First-principles data

According to rev-vdW-DF2, the reaction RuCp2* → Ru(Cp)* + (Cp)* on Ru(0001) precovered with 1.9 (Cp) per nm² (1.59 nm² cell) (remark: this method missed its lab check on clean surfaces' barriers; DFT didn't follow the whole path; it binds differently on the clean surface; the clean surface's value is doubtful) has a change in apparent activation energy relative to the clean surface, both measured from the gas phase of 0.68 eV.
At the optB88-vdW//rev-vdW-DF2 level, the reaction Mo((CH3)3CN)2(N(CH3)2)2* → Mo((CH3)3CN)2(N(CH3)2)* + N(CH3)2* on Mo(110) precovered with 9.1 NH per nm² (1.75 nm² cell) (remark: the same calculation in rev-vdW-DF2 missed its lab check on clean surfaces' barriers; the layer rearranges into a higher form than its reference, and a lower one may exist; it binds differently on the clean surface) shows a change in apparent activation energy relative to the clean surface, both measured from the gas phase of 3.66 eV.
At the optB88-vdW//rev-vdW-DF2 level, the reaction RhCp(CO)2* → Rh(CO)2* + (Cp)* on Rh(111) precovered with 5.7 NH per nm² (1.57 nm² cell) (remark: the same calculation in rev-vdW-DF2 missed its lab check on clean surfaces' barriers; the barrier may be too high, as the path starts above the reactants' lowest state; DFT didn't follow the whole path; the clean surface's value is doubtful; it binds differently on the clean surface) shows a change in apparent activation energy relative to the clean surface, both measured from the gas phase of 1.25 eV.